Calculated properties

## Pb2ZrTiO6 (PZT 50/50) [R3m], Mn(Zr) defect
r²SCAN results
unpaired-spin count for q = +3: 0.0
unpaired-spin count for q = +2: 1
unpaired-spin count for q = 0: 3
unpaired-spin count for q = -1: 4
unpaired-spin count for q = -2: 5
μ_Mn in the PAW sphere at defect charge state q = +2: 1.41 Bohr magnetons

## zinc-blende gallium antimonide [F-43m], Pd(Ga) defect
r2SCAN+rVV10 results
remark: the spin is unsure
unpaired-spin count for q = 0: 1
unpaired-spin count for q = -2: 1
μ_Pd in the PAW sphere at defect charge state q = 0: 0.24 Bohr magnetons
μ_Pd in the PAW sphere at defect charge state q = -2: 0.22 Bohr magnetons

## cristobalite-like germanium diselenide [I-42d], Pt(Ge) defect
r2SCAN+rVV10 results
remark: the spin is unsure
unpaired-spin count for q = -1: 1
unpaired-spin count for q = -2: 0.0
unpaired-spin count for q = -3: 1
unpaired-spin count for q = -4: 0.0
μ_Pt in the PAW sphere at defect charge state q = -1: 0.35 Bohr magnetons
μ_Pt in the PAW sphere at defect charge state q = -3: 0.36 Bohr magnetons

## 2H-MoSe2 [P63/mmc], vanadium (V, which isn't a vacancy) on Mo's site
r2SCAN+rVV10 results
unpaired-spin count for q = 0: 1
unpaired-spin count for q = -1: 0.0
μ_V in the PAW sphere at defect charge state q = 0: 0.33 Bohr magnetons

## zinc-blende cadmium telluride [F-43m], As(Te) defect
r2SCAN+rVV10 results
unpaired-spin count for q = 0: 1
unpaired-spin count for q = -1: 0.0

## rhombohedral yttrium oxyfluoride [R-3m], Ir(Y) defect
r²SCAN results
remark: the spin is unsure
unpaired-spin count for q = +4: 2
unpaired-spin count for q = +3: 1
unpaired-spin count for q = +2: 0.0
unpaired-spin count for q = +1: 1
unpaired-spin count for q = 0: 2
unpaired-spin count for q = -1: 1

## LiNbO3-type lithium tantalate, Cu(Ta) defect
r²SCAN results
remark: the spin is unsure
unpaired-spin count for q = +3: 3
unpaired-spin count for q = +2: 2
unpaired-spin count for q = -2: 2
unpaired-spin count for q = -3: 1
unpaired-spin count for q = -4: 0.0
μ_Cu in the PAW sphere at defect charge state q = +3: 0.95 Bohr magnetons

## Mg3CdTe4 [P-43m], N(i) defect, an ordered alloy
r2SCAN+rVV10 results
remark: the spin is unsure; a lower state may be missing
unpaired-spin count for q = +1: 2
unpaired-spin count for q = 0: 1
unpaired-spin count for q = -1: 0.0
unpaired-spin count for q = -3: 0.0
μ_N in the PAW sphere at defect charge state q = +1: 0.56 Bohr magnetons
μ_N in the PAW sphere at defect charge state q = 0: 0.45 Bohr magnetons

## Al4Sb3As [P-43m], Pd(i) defect, an ordered alloy
r2SCAN+rVV10 results
remark: the spin is unsure; a lower state may be missing
unpaired-spin count for q = +1: 1
unpaired-spin count for q = 0: 0.0
μ_Pd in the PAW sphere at defect charge state q = +1: 0.30 Bohr magnetons

## B-niobium pentoxide [C2/c], K(i) defect
r²SCAN results
remark: a lower state may be missing
unpaired-spin count for q = +1: 0.0
unpaired-spin count for q = 0: 1

## anosovite-type tantalum(V) nitride, Pd(Ta) defect, on the 4c site with 6 N neighbours at a mean 2.08 Å
r²SCAN results
remark: a lower state may be missing; the spin is unsure
unpaired-spin count for q = -1: 0.0
unpaired-spin count for q = -2: 1
unpaired-spin count for q = -3: 0.0
unpaired-spin count for q = -5: 0.0
μ_Pd in the PAW sphere at defect charge state q = -2: 0.47 Bohr magnetons

## MgZnSe2 [P-4m2], Zr(Mg) defect, an ordered alloy
r2SCAN+rVV10 results
remark: the spin is unsure
unpaired-spin count for q = +2: 0.0
unpaired-spin count for q = +1: 1
unpaired-spin count for q = 0: 2
μ_Zr in the PAW sphere at defect charge state q = +1: 0.65 Bohr magnetons
μ_Zr in the PAW sphere at defect charge state q = 0: 1.16 Bohr magnetons

## Ga7AlAs8 [F-43m], W(Al) defect, an ordered alloy
r²SCAN results
remark: the spin is unsure
unpaired-spin count for q = +1: 2
unpaired-spin count for q = -1: 0.0
μ_W in the PAW sphere at defect charge state q = +1: 1.56 Bohr magnetons

## ScAl7N8 [Cm], Ba(Al) defect, an ordered alloy, on the 2a site with 4 N neighbours at a mean 1.91 Å
r²SCAN results
unpaired-spin count for q = 0: 1
unpaired-spin count for q = -1: 0.0

## c-boron phosphide, Mn(i) defect
r²SCAN results
remark: a lower state may be missing
unpaired-spin count for q = +2: 5
unpaired-spin count for q = -1: 2
μ_Mn in the PAW sphere at defect charge state q = +2: 3.35 Bohr magnetons
μ_Mn in the PAW sphere at defect charge state q = -1: 1.54 Bohr magnetons

## stibnite antimony trisulfide, Pd(Sb) defect, on the 4c site with 5 S neighbours at a mean 2.70 Å
r2SCAN+rVV10 results
remark: the spin is unsure
unpaired-spin count for q = +1: 0.0
unpaired-spin count for q = 0: 1
unpaired-spin count for q = -1: 0.0
unpaired-spin count for q = -3: 0.0
μ_Pd in the PAW sphere at defect charge state q = 0: 0.35 Bohr magnetons